First-principles data

I6PaTi (P-31m) by r2SCAN+U+rVV10 shifted to the HSE06 gap → calculated absorption onset energy minus bandgap 0.13 eV, direct absorption onset at α = 10 μm⁻¹ 3.09 eV, α at 589 nm (direct transitions only) 0.00 per μm, ideal solar conversion efficiency of a 0.5 micron thick PV cell without phonon-assisted absorption 9.8 %
C6H10N3O11P2Tb (C2/c) by r2SCAN+rVV10 (remark: 4f levels left out) → pressure derivative of the band gap -119 meV/GPa, calculated volumetric deformation potential of the energy gap 3.88 eV, calculated slope of the minimum direct gap vs. ln(V/V0) 3.16 eV, inverse volume compressibility 32.7 GPa
CaI2·8H2O (P-1) by r2SCAN+rVV10 → average partial charge on calcium by Bader partitioning 1.69 e, average partial charge on oxygen by Bader partitioning -1.24 e, average partial charge on hydrogen by Bader partitioning 0.60 e, average partial charge on iodine by Bader partitioning -0.69 e
Sb3PoBr7 (Cm) by r2SCAN+rVV10 → EFG tensor eigenvalue Vzz for Po 26.4 ×10²¹ V/m², EFG asymmetry parameter η at the Po site 0.38
Sr3Au4In (Immm) by DFT-r2SCAN → CIELAB lightness L* 74, CIELAB red-green coordinate a* 3, CIELAB b* (+ yellow, − blue) 1, CIELAB chroma 3
OSc2Zr (Cmmm) by DFT-r2SCAN → interband contribution to ε2 at 0.5 eV 59, interband contribution to ε2 at 0.75 eV 34, interband contribution to ε2 at 1 eV 36, interband contribution to ε2 at 1.25 eV 25, interband contribution to ε2 at 1.5 eV 20, interband contribution to ε2 at 2 eV 15
CeNpO6Tl2 (Fm-3m) by r2SCAN+U → average partial charge on thallium by Bader partitioning 0.76 e, average partial charge on cerium by Bader partitioning 2.42 e, average partial charge on neptunium by Bader partitioning 2.84 e, average partial charge on oxygen by Bader partitioning -1.13 e
BaLaMg2 (Pmm2) by DFT-r2SCAN → absolute value of eQV_zz/h at the lanthanum nucleus 8.33 MHz, highest NQR transition frequency for La 1.73 MHz